{"compound": "zinc–arsenic neutral-atom pair in isolation", "system": "lowest-energy state found, with respect to the isolated atoms", "method": "scalar-relativistic LDA", "remark": "not checked against measurements", "interaction energy (1.2 Å apart) [eV]": 38.46, "interaction energy (1.3 Å apart) [eV]": 24.06, "interaction energy (1.4 Å apart) [eV]": 14.90, "interaction energy (1.5 Å apart) [eV]": 8.975, "interaction energy (1.6 Å apart) [eV]": 5.137, "interaction energy (1.8 Å apart) [eV]": 1.112}